AuPd2Ca3 (#123); r2SCAN; ε2 at 3 eV excluding the intraband (Drude) term: 4.5; ε2 at 5 eV excluding the intraband (Drude) term: 4.0
Al6Ni6Ti (#71); r2SCAN; 3d orbital population per Ti atom (occupied states): 3.0; centroid of the occupied Ti 3d PDOS (EF = 0): -1.78 eV; 3d orbital population per Ni atom (occupied states): 8.9; centroid of the occupied Ni 3d PDOS (EF = 0): -2.35 eV; 3p orbital population per Al atom (occupied states): 2.4; centroid of the occupied Al 3p PDOS (EF = 0): -3.98 eV
RuMn8 (#139); r2SCAN; DOS(EF): 0.52 per eV per atom
MoSr2BaN4 (#31); r2SCAN; bulk modulus B: 67.6 GPa